Simulation summary

1. Al, thin film exposing the (11-20) face, ≈10 Å thick, Al → W substitution at the outermost Al sites: PBE D(E) averaged from about 0.2 eV below to about 0.2 eV above E_F 0.603 states/eV per atom
2. GeSb2SeTe3 (R3m), sheet, 1 layer: LDA (remark: doubtful) CBM depth below vacuum 4.96 eV